Computed values

PBEsol on HSE06 geometries gives Be on Si's site in diamond cubic Si in Fd-3m (charge -1, spin 1/2, about C3v symmetry, nucleus: Si with 3 Si at 2.36 Å and 1 Be at 2.37 Å, with the most spin) (remark: probably depends on the cell's size; the isotropic part lacks core polarization) a ²⁹Si Fermi contact term of -69.1 MHz and an anisotropic part b of the silicon-29 hyperfine interaction (where A∥ = a + 2b) of -15.9 MHz. DD-PBE0 on HSE06 geometries predicts that substitutional chromium on the silicon site (Cr(Si)) in 4H-SiC (4H polytype, charge +1, spin 1/2, on the hexagonal site of Si, about C1 symmetry, nucleus: Si with 4 C at 1.87 to 1.91 Å, 3.11 Å from the atom with the most spin) (remark: the isotropic part lacks core polarization) has a ²⁹Si Fermi contact term of -27.4 MHz and an anisotropic part b of the silicon-29 hyperfine interaction (where A∥ = a + 2b) of -2.42 MHz. PBEsol on HSE06 geometries gives substitutional carbon on the oxygen site (C(O)) in low quartz (SiO2) (charge +1, spin 1/2, about C1 symmetry, nucleus: Si with 3 O at 1.58 to 1.86 Å and 1 C at 1.84 Å, part of the defect, 1.84 Å from the atom with the most spin) (remark: this charge is never the stable one; the isotropic part lacks core polarization) a ²⁹Si Fermi contact term of 47.2 MHz and an anisotropic part b of the silicon-29 hyperfine interaction (where A∥ = a + 2b) of -3.01 MHz. r²SCAN on HSE06 geometries predicts that Mg on Si's site next to a vacancy of N in β-Si3N4 in P63/m (charge -2, spin 1/2, on the N site with 3 Si at a mean 1.73 Å, about Cs symmetry, nucleus: Si with 3 N at 1.77 to 1.78 Å, 2.95 Å from the atom with the most spin) (remark: the isotropic part lacks core polarization) has a ²⁹Si Fermi contact term of -717 MHz and an anisotropic part b of the silicon-29 hyperfine interaction (where A∥ = a + 2b) of -33.5 MHz. DD-PBE0 on HSE06 geometries predicts that substitutional carbon on the nitrogen site (C(N)) in sinoite (Si2N2O) (charge 0, spin 1/2, about C1 symmetry, nucleus: Si with 1 O at 1.62 Å and 3 N at 1.72 to 1.73 Å, 4.44 Å from the atom with the most spin) (remark: the isotropic part lacks core polarization) has a ²⁹Si Fermi contact term of -5.77 MHz and an anisotropic part b of the silicon-29 hyperfine interaction (where A∥ = a + 2b) of -0.77 MHz. PBEsol on HSE06 geometries gives the phosphorus-vacancy pair (P(Ge)–V(Si)) in zinc blende SiGe (an ordered alloy, charge 0, spin 1/2, about Cs symmetry, nucleus: Si with 4 Ge at 2.39 to 2.43 Å, 5.91 Å from the atom with the most spin, mean of 2 alike) (remark: the isotropic part lacks core polarization) a ²⁹Si Fermi contact term of -16.0 MHz and an anisotropic part b of the silicon-29 hyperfine interaction (where A∥ = a + 2b) of -4.08 MHz.